Computed values

formula & case & theory & remark & Si-Cl distance at the transition state (a bond that the reaction forms) [Å] & O-H distance at the transition state (a bond that the reaction forms) [Å] & scissile Cl–H bond length in the transition structure [Å] & scissile Si–O bond length in the transition structure [Å] \\
\hline
a-SiO2 (1.4 free OH nm⁻²) & etch step (*O)3SiF + HCl(g) → (*O)2SiClF + *OH (HCl breaking the Si-O back bond), 1.45 nm² slab cell, reaction at the Si with starting bonds of 1.58 Å to F and 1.62, 1.64 and 1.66 Å to O, of which the 1.66 Å one is cleaved & r²SCAN+rVV10 & one patch of a glass that a learned potential made; one site of one small amorphous model; the surface is metastable, as it has a lower form & 2.84 & 1.06 & 1.77 & 1.87 \\